Calculated properties

Formula & Symmetry & Case & Functional & Remark & Result \\
\hline
tantalum carbide (TaC) & Fm-3m & W_Ta, chemical-potential range limited by precipitation of the pure elements or by vacancies forming spontaneously, without other compounds as competing phases & RPBE on r²SCAN geometries & not checked against measurements & solution energy (Ta-rich, W from bulk W) 0.87 eV; solution energy (C-rich, W from bulk W) 0.46 eV \\
zinc oxide (ZnO) & P63mc & slip by 1/3[2-1-10] on the (0001) plane, shuffle set & HSE06 on r²SCAN geometries & not checked against measurements & unstable stacking fault energy (also relaxed sideways) 1177 mJ/m² \\
free-standing (100)-cut slab of CaF₂-type CeO2 (Fm-3m) containing 6 cation planes & - & NH3 coverage of 1 per 29 Å² on each side & PBEsol on r²SCAN+rVV10 geometries & not checked against measurements; sensitive to the arrangement of H & magnitude of the difference between its faces' vacuum levels 0.00 eV \\
amorphous indium gallium oxide with an atomic In:Ga ratio of 1:2 & - & In atom (bonded to 5 O; 3.86 Å from the defect) at an O vacancy holding two H (charge +2; as one H on metal and a hydroxyl; the missing O was bonded to 4 Ga; nearest metals Ga at 1.8 Å, Ga at 2.0 Å, Ga at 2.2 Å, Ga at 2.2 Å and Ga at 3.3 Å) & r2SCAN meta-GGA & not checked against measurements; a learned potential made the glass; without the cell's charged background, about 0.2 eV higher per unit of positive charge; with the core hole its sign may differ & initial-state In 1s binding-energy shift (relative to its element's mean in the defect-free film) -0.10 eV; initial-state In 1s binding-energy shift (relative to the same atom without the defect) -0.06 eV \\